{"formula": "cesium lithium mercury bromide (CsLiHg₂Br₆)", "sg": "P-1", "xc": "r²SCAN+rVV10", "ΔHf [eV/atom]": -1.08}